Simulation summary

According to DFT (r2SCAN), a Ga atom (neighbours O at 1.83, 1.86, 1.87 and 1.90 Å; nearest metal Ga at 2.97 Å; 4.62 Å from the defect) at an O vacancy holding one H (charge 0; as H on metal; the missing O was bonded to 3 Ga; nearest metals Ga at 1.7 Å, Ga at 1.8 Å, Ga at 2.0 Å, Ga at 3.2 Å and Ga at 3.5 Å) in amorphous Ga-Zn oxide (Ga:Zn = 5:1) (remark: not checked against measurements; a learned potential made the glass; this method's Ga and In couplings were 30 to 70% too small in two measured radicals; the isotropic part lacks core polarization; this form is never the stable one in HSE06) has a ⁶⁹Ga Fermi-contact hyperfine constant of 132 MHz, a principal value of A(⁶⁹Ga) with the smallest magnitude of 128 MHz, an intermediate-magnitude principal component of the gallium-69 hyperfine interaction of 129 MHz and a ⁶⁹Ga hyperfine coupling A<sub>zz</sub> (largest-magnitude principal value) of 140 MHz.
According to optB88-vdW//rev-vdW-DF2, CH adsorbed on the Hf/N-terminated HfN(100) surface (remark: the same calculation in rev-vdW-DF2 missed its lab check; the program warned about an electronic state) has an energy of formation from CH<sub>4</sub>(g) and H<sub>2</sub>(g) of 2.08 eV.
At the ωB97M-V//ωB97X-D3(BJ) level, the gas-phase ion-pair formation e⁻ + HfMe(OMe) → Hf(OMe)⁺ + CH3⁻ + e⁻ (remark: not checked against measurements) shows a 0 K thermochemical threshold energy of 8.99 eV.
At the rev-vdW-DF2 level, an ordered monolayer of the amine C6H7N (R-NH2 → RNH2*, R = phenyl) on bare Cu(111) (4.55 molecules per nm², 2 per cell) (remark: not checked against measurements; not every molecule is bonded to the surface) shows an average reaction energy per adsorbate (uncoated surface and gas as reference, negative = favourable) of -0.84 eV and a monolayer formation energy per unit area from the uncoated surface and the gas (negative if favourable) of -3.8 eV/nm².
At the ωB97X-D3(BJ) level, gaseous Ta(SH)4⁺ (singlet, cation of: tetrakis(sulfanyl)tantalum) shows a zero-point energy E<sub>ZP</sub> of 0.998 eV.
According to DFT-PBEsol, the magnesium–vacancy pair (V<sub>Ru</sub>–Mg<sub>Ru</sub>) in ruthenium (Ru) (in the lowest form on its migration path) (remark: a rival form or path lies close; this method missed its lab check) has a minimum principal component of the elastic dipole tensor (positive = expansive) of -5.0 eV, a middle principal value of the elastic dipole tensor P<sub>ij</sub> (positive = expands the crystal) of -3.8 eV and a largest eigenvalue of the defect force-dipole tensor (positive when the defect expands the lattice) of 0.3 eV.
At the r2SCAN-D4/SMD//B3LYP-D4 with 12 explicit outer waters level, the aqueous half-reaction [Ce(C4H4O6)(H2O)6]²⁺ + e⁻ ⇌ [Ce(C4H4O6)(H2O)6]⁺ (ligand, in any protonation state: L-tartrate) (remark: the method's mean absolute error on like measurements is 0.30 V; Ce's f orbital was held fixed, which can move it by several kJ/mol) shows a standard electrode potential vs SHE of 0.62 V.
According to r2SCAN+rVV10, the reaction HCl(g) → HCl(surface, split or whole) on hydroxylated wurtzite ZnO(0001), with 5.6 bridging OH per nm², after adsorbing 5.5 HCl per nm² (1.08 nm² cell) (remark: not checked against measurements; a rebuilt layer, which a real surface needn't reach; the polar slab has an unscreened field) has an integral reaction energy at this coverage, averaged from zero coverage of -2.04 eV and an average reaction energy from 3.7 per nm² to this coverage of -1.69 eV.
At the r2SCAN on r2SCAN+rVV10 geometries level, reacted O3 (split into 3 × O (on Al and Ni)) on clean NiAl(110) slab (coverage 1.08 per nm²) (remark: other products may be lower) shows an electron work function (EWF) with adsorbate of 5.08 eV.
According to rev-vdW-DF2, the band of the scissor of GeH2 bonded to Ge (mixed with the scissor of GeH2 bonded to Ge and Si; one mode per cell) at the reacting site after the step Ge2H6(g) → Ge2H5* + H* (at neighbouring atoms of two dimers in one row (bare Si and bare Si)) on clean Si(001)-2×1 (2.4 nm² cell) (remark: not checked against measurements; the product may have lower forms) has a surface-normal component of the infrared intensity per cell of 2.1 km/mol.
At the harmonic transition-state theory on r2SCAN+rVV10//rev-vdW-DF2 level, CH<sub>2</sub>C(a) → CHC(a) + H(a) on the Ir(111) facet (remark: the same calculation in rev-vdW-DF2 missed its lab check on barriers) shows a log10 of the forward rate constant in s⁻¹ at 200 °C of -0.4, a log10 of the forward rate constant in s⁻¹ at 300 °C of 2.0, a log10 of the forward rate constant in s⁻¹ at 400 °C of 3.8 and a log10 of the backward rate constant in site⁻¹ s⁻¹ at 300 °C and unit coverages of 5.4.
At the RPBE on r2SCAN geometries level, copper on a titanium site at an I2-type (0001) stacking fault in titanium (Ti) (space group P6<sub>3</sub>/mmc, No. 194) (remark: not checked against measurements) shows a segregation energy at the site closest to the fault plane (negative = bound) of -0.121 eV and a ΔE<sub>seg</sub> (most favorable site near the fault, negative = segregation favored) of -0.129 eV.
At the rev-vdW-DF2 level, the SiF<sub>2</sub>* → SiF* + F* step on the Si-terminated RhSi(011) slab (MnP prototype, axes b < a < c) shows a length of the breaking F-Si bond in the transition state of 2.29 Å, a ν<sub>imag</sub> of the transition state (magnitude, slab frozen) of 92 cm^-1, a net charge on the adsorbate at the saddle point (Bader partitioning) of -0.10 e and a ZPE correction to E<sub>a</sub>,fwd of -0.03 eV.
At the B2GP-PLYP-D3(BJ)//ωB97X-D3(BJ) level, the gas-phase dissociative ionization e⁻ + AlMe(OH2) → AlMe + H2O⁺ + 2 e⁻ (remark: not checked against measurements) shows a 0 K thermochemical threshold energy of 12.74 eV.
At the PBE0-D3(BJ)//ωB97X-D3(BJ) level, the gas-phase ligand-exchange reaction Ta(CH<sub>3</sub>)<sub>3</sub>Cl<sub>2</sub> + AlH<sub>3</sub> → TaH(CH<sub>3</sub>)<sub>3</sub>Cl + AlH<sub>2</sub>Cl (remark: not checked against measurements) shows a molar reaction enthalpy Δ<sub>r</sub>H at T = 298 K of 18.3 kJ/mol.
According to DD-r2SCAN, a substitutional arsenic impurity at the oxygen site in β-gallium oxide (in its lowest form at each charge) (remark: not checked against measurements) has a lowest eigenvalue of the elastic dipole tensor in charge state -1, with the Fermi level at the VBM (positive for lattice expansion) of 18.0 eV, a middle of the three eigenvalues of the elastic dipole P, charge state q = -1, Fermi level pinned at the VBM, P > 0 for expansion of 20.7 eV and a largest elastic dipole eigenvalue at charge -1, Fermi energy at the valence-band maximum (positive if the lattice expands) of 31.8 eV.
According to DFT-PBEsol, the coincidence interface of RuAl(110) with Al-terminated α-Al2O3(0001) (matched at 8:5 surface cells, rotated by 0°, Al2O3 strained by 2.3% and 0.3%) (remark: the same calculation in r2SCAN missed its lab check; an idealized interface; a lower structure may exist; the conductor's atoms have changed the termination; the work of separation splits a layer arbitrarily; the interface was relaxed in a higher electronic state; its electronic or magnetic state is unsure) has a work of separation with each face keeping its interfacial atoms of 2.62 J m⁻².
According to LAK on r2SCAN geometries, an O atom (bonded to 2 In and 1 Ga; 3.48 Å from the defect) at interstitial H (charge -1; as a hydroxyl; nearest metals Zn at 2.6 Å, Zn at 2.7 Å, In at 2.7 Å, In at 2.9 Å and Zn at 3.4 Å) in am-InGaZnO<sub>4</sub> (remark: such values missed their lab check; a learned potential made the glass; it may ionize in a larger cell; metals trap two of the electrons, and in HSE06 such forms are almost never as stable as charge +1) has a NQCC C_Q for ¹⁷O of 5.44 MHz.
At the harmonic transition-state theory on optB88-vdW//rev-vdW-DF2 level, the reaction SiCl4* → SiCl3* + Cl* on Si-terminated tetragonal MoSi2(112) precovered with 3.2 CH per nm² (1.24 nm² cell) (remark: the same calculation in rev-vdW-DF2 missed its lab check on clean surfaces' barriers; the saddle is mainly another motion than the bond's breaking) shows a log10 of the forward rate constant in s⁻¹ at 200 °C of 8.5, a log10 of the forward rate constant in s⁻¹ at 300 °C of 9.2, a log10 of the forward rate constant in s⁻¹ at 400 °C of 9.6, a log10 of the backward rate constant in site⁻¹ s⁻¹ at 300 °C and unit coverages of -7.2 and a log10 of the unblocked reaction probability per gas-surface encounter at 300 °C (no blocking by the layer) of -1.8.
According to r2SCAN with semicore states, an O atom (bonded to 3 Ga at 1.85 to 1.92 Å) in amorphous In-Ga oxide (In:Ga = 1:2) (defect-free, quenched sample 2) (remark: such values missed their lab check; a learned potential made the glass) has a NQCC C_Q for ¹⁷O of 5.68 MHz.
According to r2SCAN + transition-state theory with r2SCAN vibrations, Al8Mo3 (space group C2/m) (stoichiometric crystal, cell with β = 101°) (remark: this method missed its lab check on diffusion in compounds; a lower path may exist) has a local Arrhenius slope at 300 °C, as an activation energy, of the net-transport (not tracer) diffusivity of Al in the b direction of 2.91 eV, a log₁₀ of the b-axis Al diffusivity for net mass transport (not the tracer diffusivity) in cm²/s at 100 °C of -40.6, a log₁₀ of the b-axis Al diffusivity for net mass transport (not the tracer diffusivity) in cm²/s at 300 °C of -26.9, a log₁₀ of the b-axis Al diffusivity for net mass transport (not the tracer diffusivity) in cm²/s at 400 °C of -23.1, a pre-exponential factor of the net-transport (non-tracer) diffusion coefficient of Al along the b axis of 0.04 cm²/s and an activation volume for net-transport (non-tracer) diffusion of Al along the b axis of 0.77 atomic volumes.
According to HSE06 on r2SCAN geometries, an In atom (neighbours O at 1.99, 2.03, 2.10 and 2.13 Å; nearest metal Zn at 3.16 Å; 2.36 Å from the defect) at an O vacancy (charge +2; the missing O was bonded to 1 In, 1 Ga and 2 Zn; nearest metals Zn at 2.1 Å, Zn at 2.2 Å, In at 2.4 Å, Ga at 2.5 Å and In at 3.0 Å) in amorphous In-Ga-Zn oxide (In:Ga:Zn = 2:1:3) (remark: such values missed their lab check, which had only other elements; a learned potential made the glass) has a C_Q (e²qQ/h) of ¹¹⁵In of -404 MHz and an asymmetry η<sub>Q</sub> of the quadrupole coupling tensor of 0.56.
At the r2SCAN+rVV10 level, an inhibitor layer of 3-hexyne (bound by hexyne → C6H9* + ½ H2) on clean Pt(111) surface (1.67 nm² cell, 0.6 molecules per nm²) shows a work function Φ of 5.06 eV.
At the PBE0-D3(BJ)//ωB97X-D3(BJ) level, the gas-phase dissociative electron attachment e⁻ + MeOCH2CH2OMe → CH3OCH2CH2⁻ (as loosely held pieces) + OCH3 (parent molecule: 1,2-dimethoxyethane) (remark: not checked against measurements) shows a 0 K thermochemical threshold energy of 2.49 eV.